MS1 gives trigonal Pt₃SSe₂Te₃ (P3m1) (+2% uniaxial strain parallel to [1-100]) (remark: doubtful) a density of electronic states g(E) within roughly 0.2 eV on either side of the Fermi level of 0.305 states/eV per atom. HSE06 hybrid DFT predicts that tetragonal Ag₃Au₂Zn (P4/mmm) (at the lattice parameters of Mg₃Au₂Zn) has a density of electronic states g(E) within roughly 0.2 eV on either side of the Fermi level of 0.252 states/eV per atom. HSE06 hybrid DFT predicts that V5RhSi2 (P-4m2) (on the lattice of V5RhGa2) has a computed electronic band gap of 0.0 eV. PET-MAD-S 1.6 (machine-learned potential) predicts that rhombohedral BaPdInGa (R3m) has a softest optical mode frequency at q = 0 (negative if unstable) of 72.39 cm⁻¹. PET-MAD-S 1.6 (machine-learned potential) predicts that trigonal ordered ZnSe₀.₅Te₀.₅ (P3m1) has a B0 of 53 GPa. r2SCAN+D4 gives orthorhombic ordered BaSe₀.₂₅Te₀.₇₅ (Pmmm) (-0.8% (001) biaxial strain) a volume of 41 A^3/atom. PET-OMAD-S (machine-learned potential) predicts that trigonal La₃Zr₂N₄ (P-3m1) has a formation energy from the elements of -1.4 eV/atom. rVV10 predicts that monoclinic ordered AuBr₁.₅Cl₀.₅ (Pm) (at a pressure of 4 GPa) has a softest optical mode frequency at q = 0 (negative if unstable) of 41.59 cm⁻¹. r2SCAN+rVV10+SOC predicts that rhombohedral BaIr₂Ni (R-3m) has a volume of 23 A^3/atom. PET-MAD-S 1.6 (machine-learned potential) gives Rh2PtCu2Al3 (Cmm2) (remark: without LO-TO splitting) a highest-frequency Γ mode without LO–TO splitting of 393 cm⁻¹. DFT (PBEsol) gives orthorhombic Zr₂Mo₂C₃Si (Imm2) a volume of 13 A^3/atom. r2SCAN-L gives SrGa2H2 (P-3m1) a formation energy from the elements of -0.5 eV/atom. r2SCAN meta-GGA predicts that orthorhombic Ta₃As₅ (Cmcm) has a formation energy from the elements of -0.2 eV/atom. DFT (PBEsol) gives tetragonal Au₄Si (I-42m) (-4.5% uniaxial strain parallel to [110]) a volume of 17 A^3/atom. HSEsol gives Ba2LuPdO6 (Fm-3m) a density of electronic states g(E) within roughly 0.2 eV on either side of the Fermi level of 0.855 states/eV per atom. WC gives cubic TiRh₇ (Fm-3m) (+3% biaxial strain in (001), no Poisson relaxation) a density of electronic states g(E) within roughly 0.2 eV on either side of the Fermi level of 0.997 states/eV per atom.